formula; space group; theory; result
orthorhombic CaZnGa4; Cmcm, No. 63; r2SCAN meta-GGA; "unscreened plasma energy of free electrons 5.42 eV; least unscreened plasma energy over polarisations 4.95 eV; lowest plasmon 13.43 eV; plasmonic quality −ε1/ε2 at 633 nm 0.78; sunlight absorbed by an opaque piece 24 %; daylight through a 10 nm film 14 %"
tetragonal SrNi2Zn2; I4/mmm, No. 139; r2SCAN meta-GGA; "unscreened plasma energy of free electrons 4.29 eV; least unscreened plasma energy over polarisations 3.77 eV; lowest plasmon 11.27 eV; plasmonic quality −ε1/ε2 at 633 nm 0.34; sunlight absorbed by an opaque piece 37 %; daylight through a 10 nm film 24 %"
orthorhombic Sc2PdSi3; Fmmm, No. 69; r2SCAN meta-GGA; "unscreened plasma energy of free electrons 3.31 eV; least unscreened plasma energy over polarisations 3.20 eV; lowest plasmon 15.69 eV; sunlight absorbed by an opaque piece 49 %; daylight through a 10 nm film 22 %; width of hyperbolic range 0.00 eV"
orthorhombic Pd2CuAg5; Pbam, No. 55; r2SCAN meta-GGA; "unscreened plasma energy of free electrons 7.01 eV; least unscreened plasma energy over polarisations 6.87 eV; plasmonic quality −ε1/ε2 at 633 nm 0.82; sunlight absorbed by an opaque piece 31 %; daylight through a 10 nm film 38 %; width of hyperbolic range 0.00 eV"
Sn5Te7; P-3m1; r2SCAN+rVV10; "unscreened plasma energy of free electrons 2.97 eV; least unscreened plasma energy over polarisations 2.24 eV; sunlight absorbed by an opaque piece 49 %; daylight through a 10 nm film 21 %; mean interband ε2 from 800 to 2500 nm 17"
LaRh2GeBi; P4/nmm; r2SCAN meta-GGA; "unscreened plasma energy of free electrons 3.54 eV; least unscreened plasma energy over polarisations 1.82 eV; lowest plasmon 11.60 eV; sunlight absorbed by an opaque piece 46 %; daylight through a 10 nm film 34 %; width of hyperbolic range 0.00 eV"
Sc3Mg3IrGe2; P-62m; r2SCAN meta-GGA; "unscreened plasma energy of free electrons 2.76 eV; least unscreened plasma energy over polarisations 2.51 eV; lowest plasmon 15.08 eV; sunlight absorbed by an opaque piece 49 %; daylight through a 10 nm film 30 %; width of hyperbolic range 0.00 eV"
cubic Sc4RhGa12; Im-3m, No. 229; r2SCAN meta-GGA; "unscreened plasma energy of free electrons 4.00 eV; lowest plasmon 14.73 eV; plasmonic quality −ε1/ε2 at 633 nm 0.12; sunlight absorbed by an opaque piece 36 %; daylight through a 10 nm film 21 %; mean interband ε2 from 800 to 2500 nm 56"
tetragonal CaAg8Zn4; I4/mmm, No. 139; r2SCAN meta-GGA; "unscreened plasma energy of free electrons 6.66 eV; least unscreened plasma energy over polarisations 6.56 eV; lowest plasmon 7.60 eV; plasmonic quality −ε1/ε2 at 633 nm 1.8; sunlight absorbed by an opaque piece 18 %; daylight through a 10 nm film 32 %"
cubic LiPt7; Fm-3m, No. 225; r2SCAN meta-GGA; "unscreened plasma energy of free electrons 7.03 eV; plasmonic quality −ε1/ε2 at 633 nm 1.2; sunlight absorbed by an opaque piece 19 %; daylight through a 10 nm film 20 %; mean interband ε2 from 800 to 2500 nm 54"
tetragonal La2RhGa7; P-4m2, No. 115; r2SCAN meta-GGA; "unscreened plasma energy of free electrons 3.30 eV; least unscreened plasma energy over polarisations 2.43 eV; lowest plasmon 13.68 eV; plasmonic quality −ε1/ε2 at 633 nm 0.19; sunlight absorbed by an opaque piece 38 %; daylight through a 10 nm film 17 %"
tetragonal V5Ru2Rh; I4/mmm, No. 139; r2SCAN meta-GGA; "unscreened plasma energy of free electrons 4.26 eV; lowest plasmon 10.55 eV; sunlight absorbed by an opaque piece 36 %; daylight through a 10 nm film 12 %; width of hyperbolic range 0.00 eV; mean interband ε2 from 800 to 2500 nm 53"
monoclinic MgZn3Ga; P21/m, No. 11; r2SCAN meta-GGA; "unscreened plasma energy of free electrons 5.49 eV; least unscreened plasma energy over polarisations 4.76 eV; lowest plasmon 12.71 eV; plasmonic quality −ε1/ε2 at 633 nm 0.48; sunlight absorbed by an opaque piece 25 %; daylight through a 10 nm film 8 %"
monoclinic BaAsN; C2/m, No. 12; r2SCAN+rVV10; "unscreened plasma energy of free electrons 3.25 eV; least unscreened plasma energy over polarisations 1.14 eV; lowest plasmon 8.97 eV; plasmonic quality −ε1/ε2 at 633 nm 0.03; sunlight absorbed by an opaque piece 60 %; daylight through a 10 nm film 65 %"
orthorhombic V5AlC2; Immm, No. 71; r2SCAN meta-GGA; "unscreened plasma energy of free electrons 3.38 eV; least unscreened plasma energy over polarisations 2.57 eV; lowest plasmon 21.95 eV; sunlight absorbed by an opaque piece 42 %; daylight through a 10 nm film 20 %; width of hyperbolic range 0.00 eV"
orthorhombic YTaC2; Pnma, No. 62; r2SCAN meta-GGA; "unscreened plasma energy of free electrons 2.86 eV; least unscreened plasma energy over polarisations 2.35 eV; lowest plasmon 17.34 eV; sunlight absorbed by an opaque piece 55 %; daylight through a 10 nm film 30 %; width of hyperbolic range 0.00 eV"
Pd2Cu5Au; I4/mmm; r2SCAN meta-GGA; "unscreened plasma energy of free electrons 6.66 eV; least unscreened plasma energy over polarisations 6.42 eV; plasmonic quality −ε1/ε2 at 633 nm 0.66; sunlight absorbed by an opaque piece 32 %; daylight through a 10 nm film 28 %; width of hyperbolic range 0.00 eV"
Zr6RuSn2; P-62m; r2SCAN meta-GGA; "unscreened plasma energy of free electrons 3.67 eV; least unscreened plasma energy over polarisations 2.33 eV; lowest plasmon 16.40 eV; plasmonic quality −ε1/ε2 at 633 nm 0.01; sunlight absorbed by an opaque piece 44 %; daylight through a 10 nm film 27 %"
SrPtAl2; Cmcm; r2SCAN meta-GGA; "unscreened plasma energy of free electrons 4.28 eV; least unscreened plasma energy over polarisations 3.37 eV; lowest plasmon 12.97 eV; plasmonic quality −ε1/ε2 at 633 nm 0.50; sunlight absorbed by an opaque piece 42 %; daylight through a 10 nm film 42 %"
ω-hafnium; -; r2SCAN meta-GGA; "unscreened plasma energy of free electrons 3.59 eV; least unscreened plasma energy over polarisations 3.47 eV; lowest plasmon 16.91 eV; sunlight absorbed by an opaque piece 43 %; daylight through a 10 nm film 22 %; width of hyperbolic range 0.00 eV"
tetragonal ordered CoPtGe0.5Si0.5; P4mm, No. 99; r2SCAN meta-GGA; "unscreened plasma energy of free electrons 3.36 eV; least unscreened plasma energy over polarisations 2.96 eV; lowest plasmon 20.22 eV; sunlight absorbed by an opaque piece 47 %; daylight through a 10 nm film 22 %; width of hyperbolic range 0.00 eV"
Sr2Pt3Si5; Ibam; r2SCAN meta-GGA; "unscreened plasma energy of free electrons 3.40 eV; least unscreened plasma energy over polarisations 2.90 eV; lowest plasmon 16.48 eV; plasmonic quality −ε1/ε2 at 633 nm 0.11; sunlight absorbed by an opaque piece 43 %; daylight through a 10 nm film 35 %"
tetragonal Mg2PdAgAu4; P4/mmm, No. 123; r2SCAN meta-GGA; "unscreened plasma energy of free electrons 7.47 eV; least unscreened plasma energy over polarisations 7.19 eV; plasmonic quality −ε1/ε2 at 633 nm 1.3; sunlight absorbed by an opaque piece 24 %; daylight through a 10 nm film 38 %; width of hyperbolic range 0.00 eV"
monoclinic Ag7Te2S2; C2/m, No. 12; r2SCAN meta-GGA; "unscreened plasma energy of free electrons 2.22 eV; least unscreened plasma energy over polarisations 1.62 eV; lowest plasmon 11.55 eV; sunlight absorbed by an opaque piece 68 %; daylight through a 10 nm film 52 %; width of hyperbolic range 0.00 eV"
tetragonal Zr2CrNiIr2Al2; P-4m2, No. 115; r2SCAN meta-GGA; "unscreened plasma energy of free electrons 2.87 eV; least unscreened plasma energy over polarisations 0.70 eV; lowest plasmon 18.07 eV; sunlight absorbed by an opaque piece 50 %; daylight through a 10 nm film 23 %; width of hyperbolic range 0.42 eV"
orthorhombic ordered VW0.5Mo1.5; Cmmm, No. 65; r2SCAN meta-GGA; "unscreened plasma energy of free electrons 6.51 eV; least unscreened plasma energy over polarisations 6.27 eV; lowest plasmon 11.00 eV; plasmonic quality −ε1/ε2 at 633 nm 0.08; sunlight absorbed by an opaque piece 34 %; daylight through a 10 nm film 16 %"
ScNiRuIn; F-43m; r2SCAN meta-GGA; "unscreened plasma energy of free electrons 3.03 eV; lowest plasmon 13.61 eV; sunlight absorbed by an opaque piece 44 %; daylight through a 10 nm film 29 %; mean interband ε2 from 800 to 2500 nm 44"
tetragonal ScPd6Zn; P4/mmm, No. 123; r2SCAN meta-GGA; "unscreened plasma energy of free electrons 4.70 eV; least unscreened plasma energy over polarisations 4.42 eV; lowest plasmon 9.22 eV; sunlight absorbed by an opaque piece 40 %; daylight through a 10 nm film 17 %; width of hyperbolic range 0.00 eV"
orthorhombic Sr2PtRhN2; Pmmm, No. 47; r2SCAN meta-GGA; "unscreened plasma energy of free electrons 5.02 eV; least unscreened plasma energy over polarisations 1.15 eV; lowest plasmon 11.45 eV; plasmonic quality −ε1/ε2 at 633 nm 0.08; sunlight absorbed by an opaque piece 46 %; daylight through a 10 nm film 61 %"
tetragonal ordered MgRh2Sn0.5Ge0.5; P4/mmm, No. 123; r2SCAN meta-GGA; "unscreened plasma energy of free electrons 4.39 eV; lowest plasmon 18.97 eV; sunlight absorbed by an opaque piece 48 %; daylight through a 10 nm film 28 %; width of hyperbolic range 0.00 eV; mean interband ε2 from 800 to 2500 nm 22"
TiVRh6; P4/mmm; r2SCAN meta-GGA; "unscreened plasma energy of free electrons 5.72 eV; least unscreened plasma energy over polarisations 5.44 eV; lowest plasmon 9.48 eV; plasmonic quality −ε1/ε2 at 633 nm 0.15; sunlight absorbed by an opaque piece 30 %; daylight through a 10 nm film 7 %"
tetragonal Sc2MgIr5B2; P4/mbm, No. 127; r2SCAN meta-GGA; "unscreened plasma energy of free electrons 3.40 eV; least unscreened plasma energy over polarisations 2.83 eV; lowest plasmon 22.48 eV; sunlight absorbed by an opaque piece 49 %; daylight through a 10 nm film 19 %; width of hyperbolic range 0.00 eV"